R3m-phase InGaZnO4 doped on the Zn site at Sc/(Sc + Zn) = 11.1 at.% (1.4×10²¹ Sc atoms/cm³) (layered crystal, Ga and Zn never sharing a layer, neutral dopant supercell, cell not relaxed after doping (undoped r2SCAN lattice), m site) was studied in r2SCAN (remark: not checked against measurements; the cell's shape limits the site symmetry), where its mean nearest-neighbour distance of scandium equals 2.009 angstrom, its d_min(Sc–NN) equals 2.008 angstrom, its largest first-shell Sc–neighbor separation equals 2.011 angstrom, its displacement of the Sc atom from its ideal lattice site equals 0.07 angstrom and its mean undoped-host bond length at the substitution site equals 1.987 angstrom.